First-principles data

Task: estimate the vdW-DF3-opt2 result for cubic Ag$_3$PO$_4$.
Answer: calculated least direct gap 0.25 eV